Calculated properties

[LAK on r2SCAN geometries] amorphous InGaO_x (In/Ga = 3/1), In atom (bonded to 6 O; 3.40 Å from the defect) at interstitial H (charge +1; as a hydroxyl; nearest metals Ga at 2.4 Å, In at 2.6 Å, In at 2.7 Å, In at 3.4 Å and In at 3.6 Å) (remark: such values missed their lab check, which had only other elements; a learned potential made the glass): quadrupole coupling C_Q of ¹¹⁵In = -188 MHz
[HISS] interstitial H near the interface of amorphous Al2O3 on amorphous SiO2, 1.5 Å into the amorphous Al2O3 from interface 1, bonded to 1 O at charge +1, bonded to 2 Al at charge -1 (remark: one site in one model; the H stays a proton, with its electrons on the stack's own atoms; its depth differs with its charge; the same calculation in HSE06 missed its lab check): effective correlation energy U (charge 0) = -3.38 eV